First-principles data

MgIrCuAl (F-43m), Pd_Ir center, 1 in 8
functional: SCAN
remark: doubtful: it includes the strain energy of another functional's geometry
substitution energy: -0.04 eV